First-principles data

According to r2SCAN+rVV10, Ru_3/α-cristobalite SiO<sub>2</sub>(101), F coverage 4.9 per nm² (energetically preferred 3D or upright adsorption geometry) has a shortest Ru-Ru distance within the cluster of 2.20 Å, a shortest distance to a surface O atom of 2.19 Å, a net Bader charge on the cluster of 0.38 e, a net Hirshfeld spin moment on the cluster of 5.9 μB and an adhesion energy against the free cluster frozen in this shape (positive if bound) of 1.36 eV.
According to PBEsol, a 5-atom Ru cluster on bare β-Mo2N(001) (lowest flat-lying form) has a shortest Ru-Ru distance within the cluster of 2.64 Å, a shortest distance to a surface N atom of 1.88 Å, a net Bader charge on the cluster of -2.11 e, a net Hirshfeld spin moment on the cluster of 0.0 μB and an adhesion energy against the free cluster frozen in this shape (positive if bound) of 23.13 eV.
According to r2SCAN+rVV10, a supported Ru_2 cluster on bare TaC(100) (most stable flat-lying geometry) has a shortest Ru-Ru distance within the cluster of 2.54 Å, a shortest distance to a surface C atom of 1.88 Å, a net Bader charge on the cluster of -0.64 e, a net Hirshfeld spin moment on the cluster of 1.4 μB and an adhesion energy against the free cluster frozen in this shape (positive if bound) of 7.95 eV.
According to r2SCAN+rVV10, a 3-atom Ru cluster on TiN(111) capped by 1 ML O occupying the N sites of the following layer (energetically preferred 3D or upright adsorption geometry) (remark: an idealized termination) has a shortest Ru-Ru distance within the cluster of 2.29 Å, a shortest distance to a surface O atom of 2.12 Å, a net Bader charge on the cluster of 0.82 e, a net Hirshfeld spin moment on the cluster of 6.8 μB and an adhesion energy against the free cluster frozen in this shape (positive if bound) of 3.10 eV.
According to r2SCAN+rVV10, a cluster of 3 Ru atoms on a single layer of 1T-SnS<sub>2</sub> (most stable flat-lying geometry) (remark: its magnetic state differs between methods; the flat form isn't level) has a shortest Ru-Ru distance within the cluster of 2.41 Å, a shortest distance to a surface S atom of 2.17 Å, a net Bader charge on the cluster of 0.98 e, a net Hirshfeld spin moment on the cluster of 3.3 μB and an adhesion energy against the free cluster frozen in this shape (positive if bound) of 8.11 eV.
According to r2SCAN+rVV10, Ru_2 cluster adsorbed on Pt(111) (energetically preferred 3D or upright adsorption geometry) has a shortest Ru-Ru distance within the cluster of 2.12 Å, a shortest distance to a surface Pt atom of 2.44 Å, a net Bader charge on the cluster of 0.54 e, a net Hirshfeld spin moment on the cluster of 2.8 μB and an adhesion energy against the free cluster frozen in this shape (positive if bound) of 4.58 eV.
According to r2SCAN+rVV10, a 3-atom Ru cluster on Mo(110), with half a layer of O in threefold hollows (2×1) (lowest form found, including any reaction with the surface) (remark: it reacts with the surface, and a lower structure may well be missing) has a shortest Ru-Ru distance within the cluster of 2.80 Å, a shortest distance to a surface Mo atom of 2.34 Å, a net Bader charge on the cluster of -1.20 e, a net Hirshfeld spin moment on the cluster of 0.0 μB and an adhesion energy against the free cluster frozen in this shape (positive if bound) of 13.14 eV.
At the r2SCAN+rVV10 level, a 2-atom Ru cluster on bare ZrN(100) (lowest heaped or upright form) (remark: the program warned about an electronic state) shows a shortest Ru-Ru distance within the cluster of 2.23 Å, a shortest distance to a surface N atom of 2.00 Å, a net Bader charge on the cluster of -1.00 e, a net Hirshfeld spin moment on the cluster of 2.7 μB and an adhesion energy against the free cluster frozen in this shape (positive if bound) of 4.78 eV.
At the r2SCAN+rVV10 level, a 5-atom Ru cluster on bare WC(0001), ending in W (lowest heaped or upright form) shows a shortest Ru-Ru distance within the cluster of 2.54 Å, a shortest distance to a surface W atom of 2.38 Å, a net Bader charge on the cluster of -1.49 e, a net Hirshfeld spin moment on the cluster of 3.4 μB and an adhesion energy against the free cluster frozen in this shape (positive if bound) of 15.54 eV.
According to r2SCAN+rVV10, monolayer MoS<sub>2</sub> with an adsorbed Ru_5 cluster (energetically preferred 3D or upright adsorption geometry) has a shortest Ru-Ru distance within the cluster of 2.25 Å, a shortest distance to a surface S atom of 2.18 Å, a net Bader charge on the cluster of 0.91 e, a net Hirshfeld spin moment on the cluster of 5.2 μB and an adhesion energy against the free cluster frozen in this shape (positive if bound) of 6.83 eV.
At the r2SCAN+rVV10 level, a 5-atom Ru cluster on bare monoclinic ZrO2(-111) (lowest flat-lying form) shows a shortest Ru-Ru distance within the cluster of 2.25 Å, a shortest distance to a surface O atom of 2.01 Å, a net Bader charge on the cluster of 0.40 e, a net Hirshfeld spin moment on the cluster of 3.9 μB and an adhesion energy against the free cluster frozen in this shape (positive if bound) of 7.56 eV.
According to r2SCAN+rVV10, a cluster of 5 Ru atoms on a single layer of 1T-HfS<sub>2</sub> (energetically preferred 3D or upright adsorption geometry) has a shortest Ru-Ru distance within the cluster of 2.44 Å, a shortest distance to a surface S atom of 2.13 Å, a net Bader charge on the cluster of 0.52 e, a net Hirshfeld spin moment on the cluster of 2.2 μB and an adhesion energy against the free cluster frozen in this shape (positive if bound) of 9.09 eV.